Calculated properties

Compound  Symmetry  Case  Method  Remark  Result
α-cristobalite SiO2(101) terminated by 4.9 non-geminal single silanol groups per nm²  -  reaction O-HfCl3* + H2O → O-HfCl2(OH)* + HCl (co-reactant's ligand exchange; following O-H* + HfCl4 → O-HfCl3* + HCl; the grafted Hf is bonded to one O and one OH of the surface), 1.63 nm² cell  r2SCAN+rVV10  not checked against measurements  adsorption energy before reaction, E(adsorbed) − E(separated) -1.04 eV; net reaction energy including product desorption, from separated reactants to separated products 0.28 eV; reaction energy at the most stable site found, from separated reactants to separated products 0.22 eV; reaction energy excluding product desorption (separated reactants to adsorbed products) -0.01 eV; ΔE_des of the gaseous product 0.30 eV
amorphous In2O3 (a-In2O3)  -  O atom (bonded to 3 In; 2.72 Å from the defect) at an O vacancy (charge +2; the missing O was bonded to 4 In; nearest metals In at 2.5 Å, In at 2.6 Å, In at 2.6 Å, In at 2.8 Å and In at 3.3 Å)  LAK on r2SCAN geometries  such values missed their lab check; a learned potential made the glass  C_Q(¹⁷O) 5.32 MHz
interstitial Al atom in densified a-SiO2  -  Fermi level at mid-gap  PBEsol on r2SCAN geometries  not checked against measurements; the glass is a bond-switching model  ground-state charge state 1 e
gaseous CH3I  -  name: iodomethane  PBE0-D3(BJ)//ωB97X-D3(BJ)  not checked against measurements  adiabatic EA with the anion optimized to a complex of weakly interacting fragments 0.72 eV; vertical photodetachment energy of the anion (loosely associated fragments) 3.08 eV
As in place of one Ni atom 4.0 Å below the Ni/Si-terminated NiSi(111) surface  -  axes b < a < c  RPBE on rescaled rev-vdW-DF2 geometries  the same calculation in rev-vdW-DF2 missed its lab check on pure metals; metastable, as a structure with a displaced host atom lies over 1 eV lower  reaction energy for substituting As for Ni, consuming AsH3(g) and releasing 3/2 H2(g) and ferromagnetic Ni(s) 2.81 eV
4H-SiC  -  silicon–carbon divacancy (VSi–VC), 4H polytype, charge +1, spin 3/2, on the hexagonal site of C and the hexagonal site of Si, about C3v symmetry, nucleus: Si with 4 C at 1.84 to 1.90 Å, 1.84 Å from the atom with the most spin, mean of 6 alike  HSE  a state with opposed spins is lower; not HSE06's ground state  Voronoi spin population of the atom 0.012 electrons; l = 0 projected spin population in the atom's PAW sphere -0.004 electrons; p-projected spin magnetization within the atom's PAW sphere -0.008 electrons; d-orbital spin population in the atom's PAW sphere 0.012 electrons
clean β-Ga2O3(010) surface  -  C atom (in C2H3O2; bonded to 3 H and C) of reacted acetic acid (split into C2H3O2 (on Ga) and H (on O)), coverage 0.73 per nm²  PBEsol ΔSCF on r2SCAN+rVV10 geometries  its lab check passed, but had no case like this; the surface is metastable, as it has a lower form; other products may be lower  C 1s BE (vs. E_vac of the adsorbate-free surface, one-point calibration to experiment) 291.54 eV
gaseous MoCl4(OMe2)  -  name: tetrachloro(dimethyl ether)molybdenum  ωB97M-V//ωB97X-D3(BJ)  not checked against measurements  adiabatic electron affinity 2.81 eV
second transition state of Si-O bond rupture in the wet etching of SiO2 by aqueous HF2⁻ (cluster model Si(OH)3-OSiH3)  -  2 further explicit waters, etchant at 1 mol/L, associative path; at this point: H transfer  ωB97M-V/SMD//B3LYP-D4  -  Si–O(leaving group) Wiberg bond index 0.39; IAO partial charge of the central Si 1.91 e; IAO partial charge of the leaving oxygen atom -0.92 e
lone Sn adatom on a suspended 1H-MoS2 sheet, one layer thick, with a 21.8° tilt boundary of pentagons and heptagons with S-S bonds  -  -  r2SCAN+rVV10  this method missed its lab check  Eb at the lowest-energy site, relative to the free atom (positive = bound) 2.57 eV; energy at the most stable site relative to bulk Sn 0.82 eV; relative energy of the deepest site (zero: adatom on pristine sheet) -1.38 eV
InGaZnO4  P2/m  gold substituting for gallium (AuGa), with its cations ordered, net spin 0 μB at charge 0 and 1 μB at charge -1  HISS  such barriers missed their lab check, and real ones can be far lower  classical barrier to electron trapping by the defect in charge state 0, from configuration-coordinate curves 0.04 eV; electron capture barrier from Marcus theory (initial charge state 0) 0.03 eV; hole capture barrier Eb (classical, CCD, initial charge state q = -1) 0.81 eV; non-radiative hole-capture barrier by Marcus theory, starting from charge state -1 0.42 eV
HfC  Fm-3m  Cu migration by the vacancy mechanism, on Hf's site, paired with a vacancy of Hf, rich limits set by the pure elements or spontaneous vacancies, ignoring other compounds  r²SCAN  this method missed its lab check; a lower path may be missing; diffusion in real samples may be far faster  activation energy of diffusion with equilibrium vacancies, Hf-rich 10.36 eV; activation energy of diffusion with equilibrium vacancies, C-rich 8.92 eV
a-Ta2O5 slab with 4.7 surface OH per nm²  -  reaction O-H* + HfCl4 → O-HfCl3* + HCl at a full inhibitor layer of butylphosphonic acid (bound by BuPO3H2 + OH* → PC4H10O3* + H2O; 4.7 per nm²), less one molecule per cell,, 1.27 nm² cell  rev-vdW-DF2//r2SCAN+rVV10  not checked against measurements; one patch of a glass that a learned potential made; the reference layer relaxed to a lower form; the slab has a lower form  net reaction energy with reactants and products at infinite separation 0.58 eV
excess Zn atom in non-crystalline MgAl2O4  -  charge +2, Fermi level at mid-gap, mean over cells' lowest sites  r²SCAN  not checked against measurements; a learned potential made the glass  solution energy referenced to bulk Zn 0.59 eV; E_sol (ref. free Zn atom) -0.89 eV
gaseous Mo(CO)  -  name: carbonylmolybdenum  ωB97X-D3(BJ)  -  zero-point vibrational energy (ZPVE) 0.197 eV
rhombohedral AlF3  -  cobalt substituting for aluminum (CoAl)  r2SCAN with HSE06 band edges  less sure for a partly filled d or f shell; the host's gap may be too narrow; this method missed its lab check  (0/1+) charge transition level above the VBM 1.85 eV; donor ionization energy (0/1+) 8.67 eV; acceptor ionization energy (1-/0) 5.16 eV; (1-/0) charge transition level below the CBM 5.35 eV
reaction IrO(chd)* → Ir(chd)* + O* on Ir(211)  -  chd: 1,3-cyclohexadiene  RPBE//rev-vdW-DF2  this method puts whole depositions too far uphill  reaction energy relative to isolated adsorbed species, without coadsorbate interactions -1.06 eV
wurtzite GaN with Y on 8.33% of the cation sites  -  (0001) film at -1% biaxial strain, one quasi-random Ga44Y4N48 cell, uniform polarization reversal through the layered hexagonal structure  r²SCAN  not checked against measurements  ferroelectric switching energy barrier 540.3 meV per formula unit; energy of the switched state relative to the initial state, with the dopant sites unchanged 0.4 meV per formula unit
a free-standing (211) film of 3 cation layers cut from antipolar orthorhombic (Pbca) Hf0.5Zr0.5O2  -  indexed on a 10.0 × 5.2 × 5.1 Å cell, Hf and Zr in alternate planes, bare  r2SCAN+rVV10  not checked against measurements  effective co-ordination number of cation layer 1, counting inwards from each face and averaging the two 5.7; effective co-ordination number of cation layer 2, counting inwards from each face and averaging the two 6.8
gaseous disilazane⁺  -  doublet, cation of: disilazane  ωB97X-D3(BJ)  -  shortest Si–H bond 1.471 Å; greatest internuclear distance among the silicon–hydrogen bonds 1.480 Å; bond distance d(Si–N) 1.827 Å; bond distance d(N–H) 1.023 Å
SiFI2* dissociation to SiFI* + I* on Si-terminated IrSi(011) (cell axes ordered b < a < c)  -  -  rev-vdW-DF2  not checked against measurements  reaction energy relative to isolated adsorbed species, without coadsorbate interactions -0.67 eV
amorphous ternary oxide containing gallium and zinc in a mole ratio of 1 to 5  -  O atom (neighbours Zn at 1.90 Å (which has 4 O), Zn at 1.94 Å (5 O), Zn at 1.97 Å (4 O); 2.48 Å from the defect) at interstitial H (charge 0; as H on metal; nearest metals Zn at 1.7 Å, Zn at 1.8 Å, Zn at 2.4 Å, Zn at 2.7 Å and Zn at 3.4 Å)  LAK on r2SCAN geometries  a learned potential made the glass; the structure isn't a minimum in HSE06; this form is never the stable one in HSE06  ¹⁷O isotropic hyperfine coupling constant -34.7 MHz; smallest-magnitude ¹⁷O A-tensor principal component -7.8 MHz; intermediate-magnitude ¹⁷O A-tensor principal component -8.7 MHz; ¹⁷O hyperfine principal value (largest in magnitude) -87.8 MHz
amorphous oxide with a metal composition of In:Ga:Zn = 2:1:3  -  O atom (bonded to 1 In, 1 Ga and 2 Zn; 3.36 Å from the defect) at an O vacancy holding two H (charge 0; as two H on metals; the missing O was bonded to 1 In and 2 Zn; nearest metals Zn at 2.2 Å, In at 2.2 Å, Zn at 2.4 Å, In at 2.9 Å and Zn at 3.2 Å)  LAK on r2SCAN geometries  such values missed their lab check; a learned potential made the glass  C_Q(¹⁷O) 1.97 MHz
monoclinic (P21/c) HfO2 with Y on 6.25% and Ti on 3.12% of cation sites and compensating vacancies on 1.56% of O sites  -  stress-free, one quasi-random Hf29Y2TiO63 cell  GGA-PBEsol  not checked against measurements  smallest of the three pseudocubic lattice parameters 5.123 Å; median of the three pseudocubic lattice parameters 5.180 Å; largest of the three pseudocubic cell lengths 5.278 Å
(0001) face of beta-Si3N4 bearing 6.0 NH2 and 6.0 NH species per square nanometre  -  N atom (in H6HfN3; bonded to 2 H and Hf; accepting an H bond from N; one of 3 alike) of the adsorbed product of the step N-HfCl(NH2)2* + NH3 → N-Hf(NH2)3* + HCl (earlier: HfCl4 binds at N-H and loses Cl as HCl, then NH3 replaces the grafted group's Cl with NH2, releasing HCl (twice)), coverage 0.67 per nm²  r2SCAN ΔSCF on r2SCAN+rVV10 geometries  its lab check passed, but had no case like this; the product may have lower forms  N 1s BE (vs. E_vac of the adsorbate-free surface, one-point calibration to experiment) 401.16 eV; N 1s chemical shift referenced to the substrate's own N 1s line 0.74 eV; initial-state contribution to the N 1s core-level shift relative to the substrate peak -0.04 eV; final-state (screening) contribution to the N 1s binding energy shift from the substrate line 0.78 eV
hydroxylated wurtzite ZnO(0001), with 5.6 bridging OH per nm²  -  reaction O-H* + SiH2Cl2 → O-SiH2Cl* + HCl (first ligand exchange), 1.08 nm² cell  r2SCAN+rVV10  other bonds change too; the polar slab has an unscreened field  length of the newly formed Si-O bond in the product 1.58 Å
Mn(EtCp)2 adsorbed on hydroxylated α-Al2O3(0001), with 15.3 bridging OH per nm²  -  coverage 0.73 per nm², intact  r2SCAN+rVV10  -  total Bader charge summed over the adsorbate atoms, net of nuclear charge 0.01 e; adsorbate-induced shift of the vacuum level 0.22 eV; adsorbate spin magnetic moment from Hirshfeld partitioning (absolute value) 4.99 Bohr magnetons
Ge  Fd-3m  Ge knock-on, bonded to 4 Ge, 144-atom cell at 0 K, kicked along [-1 0.19 0], 47° from pointing at a bonded neighbour, on a line that passes 1.5 Å from the Ge atom 4.5 Å ahead, one trajectory after a recoil of 20.6 eV  r2SCAN molecular dynamics  -  primary knock-on atom (PKA) kinetic energy Ek at a simulation time of 663.52 fs 0.10 eV
aqueous cleavage of the Si-Si bond of SiH2-SiH2 in the ring SiH2(SiH2)4 (a cluster model of amorphous silicon) by F⁻  -  3 further explicit waters, etchant at 1 mol/L, associative path  DLPNO-CCSD(T)/CBS//B3LYP-D4 plus ωB97M-V/SMD solvation  this method missed its lab check; the change with temperature is unreliable  common logarithm of the transition-state theory (TST) rate per bond per second in 1 molar etchant at 80 °C -2.9
A-type La2O3  -  vacancy-assisted diffusion of substitutional hafnium on lanthanum sites, path: the lowest for long-range travel within one plane, charge -2  r²SCAN  a rival form or path lies close; not checked against measurements  lowest principal value of the migration dipole tensor, P_saddle − ⟨P_ground⟩ with the ground state averaged over its orientations (positive when it dilates the lattice) 5.3 eV; ΔP2 (ΔP1 ≤ ΔP2 ≤ ΔP3), principal values of the saddle-point elastic dipole minus the orientation-averaged ground-state dipole, positive = expansive 8.4 eV; largest principal value of the saddle-point elastic dipole tensor relative to the orientationally averaged ground-state dipole tensor (positive for lattice expansion) 24.7 eV
the gas-phase dissociation GeH2Ph → GeH2 + Ph  -  -  r2SCAN-D4//ωB97X-D3(BJ)  not checked against measurements  0 K bond dissociation energy 2.67 eV
non-crystalline ZrO2  -  one Kr atom  transition-state theory on r2SCAN on r2SCAN+rVV10 geometries  not checked against measurements; a learned potential made the glass; may be too low, as a cell with no path isn't counted; uncertain by an order of magnitude or more; a real film may be far more permeable; in some cells a lower path may be missing, or one of the path's saddles is unconfirmed, so the barrier may be too low  log10 of the permeability coefficient in mol/(m·s·Pa) at infinite dilution and 25 °C, median over 4 simulation cells -126.4; log10 of the permeability coefficient in mol/(m·s·Pa) at infinite dilution and 200 °C, median over 4 simulation cells -85.0; log10 of the permeability coefficient in mol/(m·s·Pa) at infinite dilution and 400 °C, median over 4 simulation cells -64.1